Calculated properties

ScAl2F9 [P-3m1]
functional: r²SCAN
enthalpy of formation: -3.99 eV per atom

Y3Cu(031) surface [Pnma]
functional: r²SCAN
γ_surf: 1.09 J/m^2

Cd3SiO5 (cadmium oxyorthosilicate) [P4/nmm]
functional: HSE
theoretical bandgap: 2.52 eV

Mn2CoB2 [P4/mbm]
functional: r²SCAN
average volume per atom: 9.1 A^3/atom

LaScGe2O7 [C2]
functional: HSE
enthalpy of formation: -2.67 eV per atom

white elemental phosphorus [P-1]
functional: r2SCAN+rVV10
mass density: 1.97 g/cm^3
formation energy with respect to competing phases: 173 meV per atom
E_coh per atom: 3.38 eV per atom
experimental value: density 1.88 g/cm³ (β white, low-temperature phase, actual measurement temperature unclear); P (white, I-43m): cohesive energy 3.25 eV per atom (enthalpy of atomization at 300 K)

Mg2FeH6 (dimagnesium iron hexahydride) [Fm-3m]
functional: HSEsol
total magnetic moment per atom: 0.00 μ_B/atom

NaBiHf2O6 [Imm2]
functional: HSE
enthalpy of formation: -2.68 eV per atom

AuSeO3 [P-1]
functional: G0W0 with spin-orbit coupling
theoretical bandgap: 2.66 eV

ordered MgSnAs0.5P1.5 [C2]
functional: r²SCAN
shear modulus μ: 28 GPa
Young's modulus (Y): 73 GPa

V5GaC2 [Amm2]
functional: r²SCAN
average volume per atom: 11.8 A^3/atom

Nd2Al3Si [Pmm2]
functional: r²SCAN
enthalpy of formation: -0.63 eV per atom

CdGaAlSe4 [I-4]
functional: r2SCAN+rVV10
shear modulus μ: 22 GPa
Young's modulus (Y): 55 GPa

CaTi2SnO6 [Amm2]
functional: r²SCAN
enthalpy of formation: -2.97 eV per atom

Fe2NiB [I-4]
functional: r²SCAN
mass density: 7.79 g/cm^3
formation energy with respect to competing phases: 60 meV per atom
E_coh per atom: 5.19 eV per atom
N(EF): 0.60 per eV per atom

BaBe3O4 [P-62c]
functional: r²SCAN
enthalpy of formation: -2.94 eV per atom

β-Sr2CrO4 [Pna21]
functional: r2SCAN+U
shear modulus μ: 40 GPa
Young's modulus (Y): 101 GPa

ZrMnOs [Imma]
functional: r²SCAN
mass density: 11.40 g/cm^3
formation energy with respect to competing phases: 3 meV per atom
E_coh per atom: 6.09 eV per atom
N(EF): 0.76 per eV per atom

La3Al2O7 [I4/mmm]
functional: r²SCAN
enthalpy of formation: -3.48 eV per atom

TaFeSi2 [Immm]
functional: r²SCAN
average volume per atom: 12.9 A^3/atom

Mn2Ge(11-20) surface [P63/mmc]
functional: r²SCAN
work function Φ: 4.27 eV

ordered Hg0.4Cd0.4Zn0.2Te [Cm]
functional: G0W0 with spin-orbit coupling
theoretical bandgap: 0.69 eV

Ba2NiUO6 [Fm-3m]
functional: r²SCAN
enthalpy of formation: -2.95 eV per atom

Ti5In2Sb [I4/mmm]
functional: r2SCAN+rVV10
B0: 120 GPa